surface-hydroxylated m-HfO2(001) (7.6 OH_br/nm²), surface O atom (bonded to 2 Hf, and to Si of the adsorbate; level with the adsorbate-free surface's top heavy atom) beside the adsorbed product of the step O-H* + SiMe3(NMe2) → O-SiMe3* + HNMe2, coverage 0.95 per nm² by r²SCAN on r²SCAN+rVV10 geometries (remark: the product may have lower forms) => Bader charge on O in the ground state -1.49 e, Bader charge on core-ionised O, counting the hole's positive charge -0.89 e
NbPSe (space group Immm), r2SCAN structure, axes a < b < c by HSE06 + Boltzmann transport with a constant mean free path (remark: not checked against measurements) => transverse orbital magnetoresistance Δρ/ρ at Bλ = 100 T nm (averaged over three axes) 1.0 %, transverse orbital magnetoresistance Δρ/ρ at Bλ = 1000 T nm (averaged over three axes) 49 %, orbital LMR at B × MFP = 100 T nm (mean of three axes) 0.17 %, orbital LMR at B × MFP = 1000 T nm (mean of three axes) 6.7 %
gaseous NbO(OMe), name: methoxooxoniobium by CCSD(T)//ωB97X-D3(BJ) (remark: not checked against measurements; a ground state's spin is unsure) => electron affinity (adiabatic) 1.08 eV, negative-ion vertical detachment energy 1.28 eV
diamond cubic Si (space group Fd-3m), Cu at a substitutional site, charge +1, spin 1, about C3v symmetry, nucleus: Si with 3 Si at 2.35 to 2.36 Å and 1 Cu at 2.42 Å, 2.42 Å from the atom with the most spin by HSE06 (remark: the ground state is unsure; rough, as it's sensitive to the k-mesh; the isotropic part lacks core polarization) => Fermi-contact hyperfine coupling a for silicon-29 -6.35 MHz, anisotropic part b of the silicon-29 hyperfine interaction (where A∥ = a + 2b) -1.81 MHz
β-Si3N4, complex formed by a Si antisite on the N site and Ge replacing Si, charge +3, Cs symmetry, local vibrational mode: the 2nd highest of 4, mostly of atoms other than the defect's Si, in a phonon gap by RPBE at r²SCAN's lattice (remark: its lab check passed, but had no case like this) => harm. freq. 802 cm-1
aqueous cleavage of the Si-O bond of SiH3-OSiH3 (a cluster model of hydrogen silsesquioxane) by acid hydrolysis with H3O⁺, 3 further explicit waters, etchant at 1 mol/L, associative path by PBE0-D3(BJ)/SMD//B3LYP-D4 (remark: this method missed its lab check; probably too high, as the hydronium must stay beside the bond) => reactant-complex free energy at 25 °C, referenced to the free reactants 34.1 kJ/mol, ΔG of the first intermediate (adduct) vs. separated reactants at 25 °C 71.5 kJ/mol, G_rel of the 2nd TS (H transfer, 25 °C, reference: reactants at infinite separation) 69.4 kJ/mol, relative free energy at 25 °C of the adduct formed as the second intermediate, with the sum of the isolated reactants set to zero 68.5 kJ/mol, free energy of the third transition state (Si-O bond breaking with hydrogen transfer) with respect to the isolated reactants at 25 °C 69.1 kJ/mol, ΔG(separated reactants → product complex) at 25 °C 43.7 kJ/mol
adsorbate-free Mo(110), C atom (bonded to H and 2 C, and to 2 Mo of the surface; one of 2 alike) of intact adsorbed (2,4-dimethylpentadienyl)(ethylcyclopentadienyl)ruthenium, coverage 0.89 per nm² by r²SCAN ΔSCF on r²SCAN+rVV10 geometries (remark: its lab check passed, but had no case like this; partly dissociated, with a bond stretched by over 18%) => BE(C 1s) relative to the Fermi edge with single-line experimental calibration 284.20 eV
V_O defect in amorphous In-Ga-Zn oxide, In/Ga/Zn = 5/1/6, mean over samples by HSE06 (relaxed in HSE06) + transition-state theory with r²SCAN prefactors (remark: a learned potential made the glass; not checked against measurements) => log10(D [cm²/s]) (q = +2, T = 100 °C) -18.2, log10(D [cm²/s]) (q = +2, T = 200 °C) -14.6, log10(D [cm²/s]) (q = +2, T = 300 °C) -12.3, log10(D [cm²/s]) (q = +2, T = 400 °C) -10.7
splitting of chemisorbed CNH into adsorbed CN and a hydrogen adatom on Si-terminated C54-type TiSi2(111) by optB88-vdW//rev-vdW-DF2 (remark: not checked against measurements; the surface itself rearranges) => surface reaction energy ΔE, each adsorbate in its own cell 0.00 eV
rock-salt TiN (space group Fm-3m), Pd migration by the vacancy mechanism, path: the lowest for long-range travel, on Ti's site, paired with a vacancy of Ti by PBEsol (remark: a rival form or path lies close; not checked against measurements) => Em(ΔV/V0 = -1.5%, hydrostatic strain) 3.163 eV, Em(ΔV/V0 = +1.5%, hydrostatic strain) 2.875 eV, Em at +2% biaxial (001) in-plane strain, most favourable orientation 2.661 eV
substitutional Sn at the Co site 0.1 Å below the Co/Si-terminated CoSi(100) surface, Sn relaxes off the site by rev-vdW-DF2 (remark: this method missed its lab check on pure metals; metastable, as the impurity lies lower away from the site) => energy change on moving the impurity to this site from an equivalent site 4.3 Å below the surface -4.52 eV
tetragonal P42/nmc HfO2 with Ce substituting 6.25% of the cations, clamped to the polar phase's (001) plane at +2% biaxial strain, in its own lowest orientation, one quasi-random Hf30Ce2O64 cell by r²SCAN+rVV10 (remark: the tetragonal cell is distorted, and is tetragonal only on average) => Born effective charge Z* of Ce (average) 5.40 e, Born effective charge Z* of Hf (average) 5.08 e, Born effective charge Z* of O (average) -2.55 e
gas-phase ion-pair formation e⁻ + InCl2(SMe) → InCl(SMe)⁺ + Cl⁻ + e⁻ by ωB97M-V//ωB97X-D3(BJ) (remark: not checked against measurements) => 0 K thermochemical threshold energy 7.59 eV
a free-standing (100) film of 8 cation layers cut from non-polar orthorhombic (Pbcn) Hf0.5Zr0.5O2, indexed on a 4.9 × 5.7 × 5.2 Å cell, Hf and Zr in alternate planes, bare by HSE06 on r²SCAN+rVV10 geometries (remark: not checked against measurements; the k-mesh can miss a band edge) => electron affinity from the bulk CBM, averaged over both surfaces 2.38 eV
aqueous reaction Si(NH2)2F-NHSiH3 + HF + H3O⁺ (Si–N cleavage, silicon nitride cluster model), 3 further explicit waters, etchant at 1 mol/L, its parts already together, associative path by PBE0-D3(BJ)/SMD//B3LYP-D4 (remark: this method missed its lab check) => Gibbs free energy of the fourth transition state (2 H transfers) relative to the separated reactants at 25 °C -89.0 kJ/mol, ΔG(INT4) vs. separated reactants (adduct, 25 °C) -137.3 kJ/mol, relative Gibbs energy of transition state 5 (Si–N scission, 25 °C, separated reactants = 0) -107.3 kJ/mol, ΔG(separated reactants → product complex) at 25 °C -149.6 kJ/mol
H3O⁺-assisted hydrolysis of Al(OH)2(H2O)–SbH2 (a cluster mimicking AlSb) at the Al–Sb bond in water, 3 further explicit waters, etchant at 1 mol/L, hydrolysis by LC-ωPBE-D3(BJ)/SMD//B3LYP-D4 (remark: this method missed its lab check; includes the metal's uptake of water; the metal may hold too few waters) => reactant-complex free energy at 25 °C, referenced to the free reactants -9.9 kJ/mol, Gibbs energy of the first transition state relative to the separated reactants (Al-Sb breaks, 25 °C) 35.1 kJ/mol, Gibbs energy of the intermediate relative to the separated reactants (with the bond broken and no new group other than water on the metal, 25 °C) 16.5 kJ/mol, ΔG(separated reactants → product complex) at 25 °C -71.1 kJ/mol
Ag (space group Fm-3m), suspended 0.55 nm diameter [110]-oriented nanowire, 4 atoms per repeat by r2SCAN (remark: this method missed its lab check on elements' work functions) => work function 4.33 eV
gas-phase dissociation Ir(hfac)(C2H4)⁺ → Ir(C2H4) + hfac⁺ (rearranged), hfac: hexafluoroacetylacetonato by ωB97M-V//ωB97X-D3(BJ) (remark: not checked against measurements) => dissociation energy at 0 K 6.24 eV
AlMe3 adsorbed on bare α-quartz SiO2(0001), closed by siloxane bridges, coverage 0.70 per nm², intact by r²SCAN+rVV10 => slab deformation energy 0.06 eV, ΔE_def of the adsorbate 0.12 eV, interaction energy between the distorted adsorbate and distorted surface -0.75 eV, dispersion component of the adsorption energy from the nonlocal correlation functional -0.31 eV
ZrO2 with the monoclinic P21/c structure and 6.25% cationic substitution by Ge, clamped to the polar phase's (111) plane at +3% biaxial strain, in its own lowest orientation, one quasi-random Zr30Ge2O64 cell by PBEsol (remark: not checked against measurements) => tr(ε^S)/3 (static, relative) 22.3, out-of-plane static dielectric constant (constant strain, long axis ~55° and twofold axis ~55° from the film normal, normal inside the obtuse angle) 22.0, mean optical dielectric constant 5.42, lowest principal static κ at fixed strain 18.0, ε2^S (static, ε1^S ≤ ε2^S ≤ ε3^S, principal values) 23.3, largest principal static dielectric constant at fixed strain 25.6
intermediate of the gas-phase ligand exchange Ir(MeCp)(chd) + AlCl3 → Ir(chd)Cl + Al(MeCp)Cl2, singlet, with both the old and the new bonds; chd: 1,3-cyclohexadiene by PW6B95-D3(BJ)//ωB97X-D3(BJ) (remark: not checked against measurements) => relative enthalpy at 298 K (vs. separated reactants) -12.7 kJ/mol
O vacancy holding one H in amorphous In-Ga-Sn-Zn oxide (In:Ga:Sn:Zn = 2:1:1:2), charge +1, with H bonded to Ga at 1.63 Å, Ga at 2.10 Å, and 2.63 Å from the nearest O by r2SCAN (remark: a learned potential made the glass; this method's wavenumbers just missed their lab check) => wavenumber of the stiffest harmonic H mode 1602 cm-1, QTAIM charge of H -0.48 e
bare Ru(0001), tetrakis(dimethylamido)hafnium adsorbed on a full inhibitor layer of (dimethylamino)trimethylsilane (bound by SiMe3(NMe2) → SiC5H14N* + ½ H2; 1.9 per nm²), 1.57 nm² cell, gas at 10 Pa by transition-state theory on optB88-vdW//r²SCAN+rVV10 (remark: not checked against measurements; with estimated vibrations) => common logarithm of the fraction of sites occupied by the intact molecule at equilibrium at 250 °C, disregarding reactions -7.9
AlNi (space group Pm-3m), unsupported 0.74-nm-thick nanosheet with (111) faces, made, 9 atomic layers, both faces Al-terminated, with 7.1 F atoms/nm² adsorbed in an ordered layer on the top face, 300 K, current along [1-21] by RPBE on rescaled r²SCAN geometries (remark: not checked against measurements) => Sharvin conductance per width GSh/W at a Fermi-level offset of -0.2 eV 7.39 G₀/nm, Sharvin conductance per width GSh/W at a Fermi-level offset of -0.1 eV 8.21 G₀/nm, Sharvin conductance per width GSh/W at a Fermi-level offset of +0.1 eV 10.3 G₀/nm, Sharvin conductance per width GSh/W at a Fermi-level offset of +0.2 eV 10.3 G₀/nm
substrate-free ZrO2 film 5 cation layers thick, cut parallel to the (101) plane of the monoclinic P21/c crystal, bare by r²SCAN+rVV10 (remark: not checked against measurements) => tensile surface stress along the 5.23 Å in-plane lattice vector (compression negative) 1.75 N/m, surface stress component perpendicular to the 5.23 Å axis (positive in tension) 0.33 N/m, shear surface stress abs(f12) (axis 1 along the 5.23 Å lattice vector) 1.00 N/m
diamond-cubic Ge (space group Fd-3m), Se on Ge's site, charge +1, 1 unpaired electron, no free-carrier scattering, 1e20 defects/cm³, 300 K, relaxation-time approximation by r²SCAN + T-matrix and Boltzmann transport (remark: this method missed its lab check on dopants that give free carriers; leaves out scattering by the defect's spin or reorientation; sensitive to a small gap between the defect's levels) => cut-off frequency below which phonon modes account for 50% of the lattice heat conduction 1.1 THz, phonon MFP at 50% thermal conductivity accumulation 520 nm
polar orthorhombic Hf0.5Zr0.5O2 (space group Pca2₁), (001) film at -2% biaxial strain, one quasi-random Hf16Zr16O64 cell, single domain, axis 1 the long one and 3 along the polarization as counted from fluorite by PBEsol (remark: not checked against measurements) => piezoelectric stress constant e33 -0.82 C m⁻², piezoelectric stress constant e31 -0.85 C m⁻², piezoelectric stress constant e32 -1.63 C m⁻², piezoelectric stress constant e15 -0.04 C m⁻², piezoelectric stress constant e24 0.86 C m⁻²
hydrogenated amorphous silicon carbide (SiC:H) with 42% H (modelled as Si40C44H60), reaction Si-CH3 + HCl → Si-Cl + CH4 of one molecule with one Si-CH3 bond, at one 1.89 Å bond picked as typical, with the attacked Si bonded to 3 C and 1 Si, and the leaving C to 3 H and 1 Si at angles of 107°, 107° and 119° to the bond by PBE0-D3(BJ) on r²SCAN+rVV10 geometries (remark: the same calculation in r2SCAN+rVV10 missed its lab check on reaction energies; the glass is a bond-switching model) => final-state energy relative to the free reactant molecule and pristine glass (by-product in the gas phase, negative if exoergic) -1.25 eV
non-crystalline In–Ga–Zn oxide with [In]:[Ga]:[Zn] = 2:1:3, In atom (neighbours O at 2.02, 2.06, 2.08, 2.12 and 2.65 Å; nearest metal Zn at 2.88 Å; 4.08 Å from the defect) at an O vacancy (charge +1; the missing O was bonded to 3 In and 1 Zn; nearest metals Zn at 1.9 Å, In at 2.1 Å, In at 2.6 Å, In at 2.6 Å and In at 3.2 Å) by r2SCAN (remark: a learned potential made the glass; it may ionize in a larger cell; this form is never the stable one in HSE06) => spin-up minus spin-down s-electron count in the atomic PAW sphere 0.001 electrons, p spin population ρp inside the atom's PAW sphere 0.001 electrons, d spin density integrated over the atom's PAW sphere 0.000 electrons
La3Se4 (space group I-43d), r2SCAN structure by LAK (remark: without dispersion, so weakly bound layers or chains may lie too far apart) => Fermi velocity averaged over the Fermi surface 2.22 ×10⁵ m/s
the aqueous reaction H2O + Ti(OH)3(OTiF3) → TiF3(OH) + Ti(OH)4, undissociated molecules at 1 mol/L in pure water, no explicit solvent by r²SCAN-D4/SMD//B3LYP-D4 (remark: checked against only a few measurements) => ΔG of reaction (25 °C) 15.3 kJ/mol
AlF* + H* -> Al* + HF* on CoAl(110) (Al/Co termination) by RPBE//rev-vdW-DF2 (remark: this method puts whole depositions too far uphill) => surface reaction energy ΔE, each adsorbate in its own cell 2.64 eV